DFT results

monoclinic Cd$_4$Se$_3$Te [Cm, no. 8] by HSE06 hybrid DFT → theoretical smallest direct gap 1.353 eV
trigonal NbWSeTe$_3$ [P3m1, no. 156] by optB88-vdW (remark: doubtful: it includes the strain energy of another functional's geometry) → formation energy from the elements -0.34 eV per atom
GePb3 [I-42d] by DFT-LDA → lowest zone-center optical phonon frequency (negative if imaginary) 18.76 cm-1
Ga5N4As [Imm2] by HISS (remark: doubtful) → theoretical electronic band gap 0.39 eV
monoclinic MoTeS$_4$ [P2/m, no. 10] by rVV10 → DOS within ~0.4 eV of E$_F$ 0.535 states/eV per atom, spin polarization P close to the Fermi level -3.30 %, max. Γ phonon freq. (computed cell) 302.8 cm-1, largest atomic spin magnetic moment 0.381 μB
Hg2Mg4SeTe5 [P3m1] by HSE06 hybrid DFT → theoretical electronic band gap 0.70 eV
Cu2ZnGeTe4 [I-4], -0.5% biaxial strain in the (110) plane by r2SCAN meta-GGA → cell volume per atom 27.0 Å3/atom
orthorhombic Cd$_5$S$_2$Se$_3$ [Imm2, no. 44] by SOGGA → formation energy from the elements -0.54 eV per atom
rhombohedral Sr$_2$SSe [R$\bar{3}$m, no. 166] by DFT-LDA → cell volume per atom 27.3 Å3/atom
tetragonal B$_4$PAsSb$_2$ [I$\bar{4}$2m, no. 121], (001) in-plane biaxial strain of +3%, no out-of-plane cell relaxation by HSE06 hybrid DFT → theoretical electronic band gap 1.24 eV
WMo3Se4Te4 [P3m1], +3.38% shear strain between [1-100] and [11-20] by r2SCAN+D3(BJ) → average nearest-neighbor distance ⟨d$_{NN}$⟩ 2.611 Å, shortest Se–X distance (X in the first shell) 2.535 Å, longest Se bond length in the first coordination shell 2.568 Å
rhombohedral HgGa$_4$As$_4$Se [R3m, no. 160] by PET-OMAD-S+D3(BJ) (machine-learned potential) (remark: without LO-TO splitting) → maximum zone-center phonon frequency (no LO-TO splitting) 272 cm-1
trigonal GaAlAsBi [P3m1, no. 156] by PET-OMAD-S (machine-learned potential) → cell volume per atom 26.9 Å3/atom
Mg2Cd2ZnTe5 [R3m], +1.12% shear strain between [0001] and [1-100] by HSE12 → theoretical smallest direct gap 2.316 eV
cubic KTaF$_6$ (potassium hexafluorotantalate) [Fm$\bar{3}$m, no. 225] by HSE06 hybrid DFT → formation energy from the elements -3.40 eV per atom
orthorhombic Pb$_4$SnTe$_5$ [Immm, no. 71] by GFN1-xTB (tight binding) → cell volume per atom 29.0 Å3/atom
cubic SrSc$_2$Se$_4$ [Fd$\bar{3}$m, no. 227] by r2SCAN meta-GGA → low-frequency dielectric constant 16.2
tetragonal BaVNiSb$_2$ [I$\bar{4}$m2, no. 119] by GGA-PBEsol → lowest zone-center optical phonon frequency (negative if imaginary) 77.18 cm-1
rhombohedral BeZn$_4$S$_4$Te [R3m, no. 160] by MACE-MPA-0 (machine-learned potential) → elastic constant C$_{44}$ 21.90 GPa, Poisson's ratio (Voigt–Reuss–Hill average) 0.321, longitudinal wave velocity of the polycrystalline aggregate 4.821 km/s, isotropic aggregate V$_S$ 2.475 km/s, θ$_D$ from the mean sound velocity 301.0 K
cubic MgRhSb [F$\bar{4}$3m, no. 216] by HSE06 hybrid DFT → bulk modulus K 109 GPa
monoclinic K$_4$H$_2$ClBr [P2/m, no. 10], (001) in-plane biaxial strain of +3%, no out-of-plane cell relaxation by PBEsol+D3 → energy difference ΔE with respect to the unstrained lattice 4.636 meV per atom, average in-plane stress (tensile positive) 0.853 GPa
hexagonal NbPdGa [P6$_3$/mmc, no. 194] by GGA-PBEsol → formation energy from the elements -0.47 eV per atom
hexagonal LaSc$_3$ [P$\bar{6}$m2, no. 187] by HSEsol → cell volume per atom 27.1 Å3/atom
Mn3PtC [P-4m2], on the lattice of Mn3PtN by HSE06 hybrid DFT (remark: doubtful) → net spin moment 0.00 μB per atom
tetragonal Mo$_4$Ag [I4/m, no. 87] by PBEsol+DMFT → theoretical electronic band gap 0.00 eV
orthorhombic TaRuPtCu [Pmmm, no. 47] by r2SCAN meta-GGA → cell volume per atom 14.4 Å3/atom
hexagonal Zn$_4$S$_3$O [P6$_3$mc, no. 186] by GGA-PBEsol → cell volume per atom 17.1 Å3/atom
rhombohedral RbSnBr$_3$ (rubidium tin bromide) [R$\bar{3}$c, no. 167] by r2SCAN meta-GGA → max. Γ phonon freq. (computed cell) 151.5 cm-1
monoclinic Ag$_2$CdGeS$_3$Se [Cm, no. 8] by GGA-PBEsol → theoretical smallest direct gap 0.249 eV
tetragonal HfZrIn [P4/nmm, no. 129], -2.4% (110) biaxial strain by PET-OMat-S (machine-learned potential) (remark: without LO-TO splitting) → maximum zone-center phonon frequency (no LO-TO splitting) 198 cm-1
Ti2HfMoC4 [P2/m] by LAK (remark: doubtful: it includes the strain energy of another functional's geometry) → formation energy from the elements -0.71 eV per atom
V6AlZn [Amm2], on the lattice of V6AlSn by r2SCAN meta-GGA → average nearest-neighbor distance ⟨d$_{NN}$⟩ 2.589 Å, mean Zn-site bond distance (CN = 12) 2.770 Å